- double perovskite calcium orthotellurate, gap: HSE06, wavelength: 589, thickness: 500: an independent-particle absorption spectrum (r²SCAN, shifted to HSE06's gap) Abbe number 50.7
- Cd2(PO4)(OH) (space group P-1), gap: HSE06, wavelength: 589, thickness: 500: an independent-particle absorption spectrum (r²SCAN+rVV10, shifted to HSE06's gap) Abbe number 50.2